Simulation summary

WRu<sub>2</sub> in Cmcm, neutral W vacancy (V<sub>W</sub>); r²SCAN; vacancy-induced change in total magnetic moment: 0.00 μB
Ba<sub>8</sub>Mn<sub>8</sub>O<sub>23</sub> in Amm2, neutral O vacancy (V<sub>O</sub>); r2SCAN+U; vacancy-induced change in total magnetic moment: 0.00 μB
Mn2Al5 in P63/mmc, neutral Mn vacancy; r²SCAN; vacancy-induced change in total magnetic moment: 2.83 μB
Sr<sub>3</sub>Al<sub>3</sub>N<sub>5</sub> in P-1, neutral Al vacancy (V<sub>Al</sub>); r²SCAN; vacancy-induced change in total magnetic moment: 1 μB
Y2BiO2 in I4/mmm, neutral O vacancy; r²SCAN; vacancy-induced change in total magnetic moment: 0.00 μB
Na<sub>2</sub>ZrN<sub>2</sub> in P-3m1, neutral N vacancy (V<sub>N</sub>); r²SCAN; vacancy-induced change in total magnetic moment: 0.58 μB
Al5Sb3Te3 in Pmm2, neutral Al vacancy; r2SCAN+rVV10 (remark: unsure); vacancy-induced change in total magnetic moment: 0.00 μB
HfPtZn in Pnma, neutral Zn vacancy; GGA-PBEsol; vacancy-induced change in total magnetic moment: 0.00 μB
In<sub>3</sub>GaO<sub>6</sub> in Ia-3, neutral O vacancy (V<sub>O</sub>); r²SCAN; vacancy-induced change in total magnetic moment: 0.00 μB
Zr6Pd7Ga16 in Fm-3m, neutral Pd vacancy; r²SCAN; vacancy-induced change in total magnetic moment: 0.00 μB
BaCaCdSe<sub>3</sub> in Cmcm, neutral Se vacancy (V<sub>Se</sub>); HSE; vacancy-induced change in total magnetic moment: 0.00 μB
La<sub>3</sub>Rh<sub>4</sub>Si<sub>4</sub> in Immm, neutral La vacancy (V<sub>La</sub>); r²SCAN; vacancy-induced change in total magnetic moment: 0.00 μB
BaHfSi3O9 in P-6c2, neutral Si vacancy; r2SCAN0; vacancy-induced change in total magnetic moment: 0.00 μB
TaVI<sub>6</sub> in R3, neutral Ta vacancy (Vac<sub>Ta</sub>); r²SCAN; vacancy-induced change in total magnetic moment: -5 μB
chalcopyrite ZnGeP2 in I-42d, neutral Zn vacancy; r2SCAN+rVV10; vacancy-induced change in total magnetic moment: 0.00 μB
MgCdZn2Te4 in I-42m, neutral Zn vacancy; r2SCAN+rVV10; vacancy-induced change in total magnetic moment: 0.00 μB
LaPtGaH<sub>2</sub> in P6<sub>3</sub>/mmc, neutral La vacancy (V<sub>La</sub>); r²SCAN; vacancy-induced change in total magnetic moment: 0.00 μB
Hf<sub>2</sub>BN in Cmcm, neutral N vacancy (V<sub>N</sub>); r²SCAN; vacancy-induced change in total magnetic moment: 0.00 μB
CaIrIn<sub>2</sub> in Cmcm, neutral In vacancy (V<sub>In</sub>); r²SCAN; vacancy-induced change in total magnetic moment: 0.00 μB
Ba<sub>2</sub>TiO<sub>4</sub> in P2<sub>1</sub>/c, neutral Ti vacancy (V<sub>Ti</sub>); r²SCAN; vacancy-induced change in total magnetic moment: 0.00 μB
Pr3Pt3Sb4 in I-43d, neutral Sb vacancy; r²SCAN (remark: 4f moments left out); vacancy-induced change in total magnetic moment: 0.00 μB
Zr<sub>2</sub>GaN in P6<sub>3</sub>/mmc, neutral N vacancy (V<sub>N</sub>); r²SCAN; vacancy-induced change in total magnetic moment: 0.00 μB
NbCoGe in Pnma, neutral Nb vacancy (V<sub>Nb</sub>); GGA-PBEsol; vacancy-induced change in total magnetic moment: 0.00 μB
VBO4 in I-4, neutral O vacancy; r²SCAN; vacancy-induced change in total magnetic moment: 2 μB